First-principles data

TiNd2N2S2 [I4/mmm, no. 139] / r²SCAN (remark: without LO-TO splitting) / highest Γ-point phonon frequency: 511 cm⁻¹